DFT results

Compound; Symmetry; Theory; Remark; Result
LiBe2BO4(103) surface; I-4, tetragonal; DFT (r2SCAN); may be polar; surface energy 1.49 J/m2
Ti7B10N2; R-3m; phonons alone in r2SCAN, at 300 K; -; "mean free path of electrons at 300 K in r2SCAN, with any correction for spin-orbit coupling 13.8 nm; phonon-limited resistivity at 300 K 21.17 μΩ cm"
KSc4SbS4; P63/mmc, hexagonal; DFT (r2SCAN); -; formation energy -1.86 eV/atom
Fe5O6; Cmc21, orthorhombic; r2SCAN+U with independent particles and r2SCAN+U's gap, where absorption reaches 1 per μm; by direct transitions alone, 1.32 eV above the indirect gap; photon energy at which absorption reaches 1 per μm 1.97 eV
Cs3VTe3S; Pnma; r2SCAN+rVV10; -; "density 4.33 g/cm³; energy above competing phases 43 meV/atom; cohesive energy 3.35 eV/atom"
Ta3SiO6; R-3, rhombohedral; r2SCANh; -; calculated band gap 1.65 eV
Zr2TiS3Cl3; Pmmn, orthorhombic; r2SCAN+rVV10, from the optical spectrum; -; plasma energy of the free electrons 2.79 eV
CaGa3AlThN6; P1, triclinic; DFT (PBEsol); -; net magnetic moment 0.00 μB/atom
PbSn2GeTe4(01-15) surface; R3m, rhombohedral; r2SCAN+rVV10; -; surface energy 0.39 J/m2
LiPo4Te3; P4/nmm, tetragonal; r2SCAN+rVV10; -; "density 7.52 g/cm³; energy above competing phases 73 meV/atom; cohesive energy 2.51 eV/atom; states at Fermi level 0.36 per eV per atom"
TaMo2S6; P63/mcm, hexagonal; DFT (r2SCAN); -; formation energy -1.04 eV/atom
TaBeB; C2/m; DFT (r2SCAN); -; "root-mean-square Fermi velocity 7.54 10⁵ m/s; plasma frequency along a 3.08 eV; plasma frequency along b 3.15 eV; plasma frequency along c 3.09 eV"